Simulation summary

1. lanthanum platinum boride LaPt4B4 (P42/n): r²SCAN atomic volume 13.8 Å3/atom
2. potassium thallium uranium oxide KTl3UO5 (P2/m): PBEsol density 8.33 g/cm3
3. SiO2: α-quartz with 1 Al, 1 C and 3 H added, and 2 Si removed, in charge state −1, structure b5d491: our DFT code (PBEsol) ΔE vs. initial structure -0.01 eV
4. 1000 °C-grown ZnTe + 5% CdTe alloy (anion share 0.2, P dopant at 10^19.75 atoms/cm³): VASP (PBEsol with hybrid band edges) (remark: in holes, at the solubility limit) log10 doping limit (cm⁻³) 19.33